Simulation summary

DFT-PBEsol predicts that Mg3RuPd2InGa2 (space group Amm2) has a lowest optical phonon at the zone centre (negative if imaginary) of 82.15 cm⁻¹.

rVV10 predicts that C18H16S2 (space group P21/c) (pressure: 4.5 GPa) has a lowest optical phonon at the zone centre (negative if imaginary) of 55.62 cm⁻¹.

SevenNet-l3i5 (machine-learned potential) predicts that RhAgCu5Al (space group Pmm2) has a lowest optical phonon at the zone centre (negative if imaginary) of 91.59 cm⁻¹.

SevenNet-0 (machine-learned potential) gives MoRh6Sn (space group P4/mmm) a lowest optical phonon at the zone centre (negative if imaginary) of 71.17 cm⁻¹.

DFT-PBEsol gives La3Al15Zr5O37 (space group Cc) (with the lattice vectors of La3Al15Ti5O37) (remark: doubtful: the cell isn't fully relaxed) a lowest optical phonon at the zone centre (negative if imaginary) of 34.22 cm⁻¹.

SevenNet-l3i5 (machine-learned potential) predicts that MgRh5P (space group P4/mmm) has a lowest optical phonon at the zone centre (negative if imaginary) of 81.88 cm⁻¹.

MACE-MPA-0 (machine-learned potential) predicts that Ta5MoCo4 (space group P4/mmm) has a lowest optical phonon at the zone centre (negative if imaginary) of 35.99 cm⁻¹.

rev-vdW-DF2 gives COS (space group R3m) a lowest optical phonon at the zone centre (negative if imaginary) of 101.4 cm⁻¹.

PET-MAD-S 1.6 (machine-learned potential) predicts that Mg2Zn3STe4 (space group R3m) has a lowest optical phonon at the zone centre (negative if imaginary) of 24.15 cm⁻¹.

MACE-MPA-0 (machine-learned potential) predicts that YFeGe (space group P4/nmm) (remark: doubtful: it relaxed to a cell whose proportions differ from the given one's by over 8%) has a lowest optical phonon at the zone centre (negative if imaginary) of 65.70 cm⁻¹.

SevenNet-l3i5 (machine-learned potential) predicts that Mg4Au3Sn (space group R-3m) has a lowest optical phonon at the zone centre (negative if imaginary) of 22.96 cm⁻¹.

MACE-MPA-0 (machine-learned potential) predicts that Pd2NiIn (space group P4/mmm) has a lowest optical phonon at the zone centre (negative if imaginary) of 101.7 cm⁻¹.

PET-OMAD-S (machine-learned potential) predicts that Au2ZnGeSe4 (space group Pmn21) has a lowest optical phonon at the zone centre (negative if imaginary) of 28.32 cm⁻¹.

SevenNet-l3i5 (machine-learned potential) predicts that ScSbSTe2 (space group Imm2) has a lowest optical phonon at the zone centre (negative if imaginary) of -121.9 cm⁻¹.

r2SCAN+D3(BJ) predicts that C5H5NO3 (space group Pnma) (pressure: 1 GPa) has a lowest optical phonon at the zone centre (negative if imaginary) of -37.53 cm⁻¹.

SevenNet-l3i5+D3(BJ) (machine-learned potential) gives Sc2SSe2 (space group R3m) a lowest optical phonon at the zone centre (negative if imaginary) of 69.01 cm⁻¹.

EAM (force field) predicts that Ti2AgAl3 (space group P63/mmc) (remark: doubtful: it relaxed to a cell whose proportions differ from the given one's by over 8%) has a lowest optical phonon at the zone centre (negative if imaginary) of -72.03 cm⁻¹.

PET-MAD-S 1.6+D3(BJ) (machine-learned potential) gives W2TiS5Te (space group Cm) a lowest optical phonon at the zone centre (negative if imaginary) of 88.18 cm⁻¹.

GFN1-xTB (tight binding) predicts that In3PAs2 (space group P-3m1) has a lowest optical phonon at the zone centre (negative if imaginary) of 105.6 cm⁻¹.

PET-OMat-S (machine-learned potential) predicts that Cr7Ge (space group Pm-3) has a lowest optical phonon at the zone centre (negative if imaginary) of 152.2 cm⁻¹.

PET-OMat-S (machine-learned potential) gives Mo2WCo3AlGe2 (space group Pm) a lowest optical phonon at the zone centre (negative if imaginary) of 68.79 cm⁻¹.

DFT-HSE06 predicts that YCoAlGa (space group Cmc21) has a lowest optical phonon at the zone centre (negative if imaginary) of 110.5 cm⁻¹.

SevenNet-0 (machine-learned potential) predicts that TaRh2B4 (space group Immm) (remark: doubtful: it relaxed to a cell whose proportions differ from the given one's by over 8%) has a lowest optical phonon at the zone centre (negative if imaginary) of -156.5 cm⁻¹.

PET-OMat-S (machine-learned potential) gives AuHg2AlSe4 (space group I-42m) a lowest optical phonon at the zone centre (negative if imaginary) of 14.14 cm⁻¹.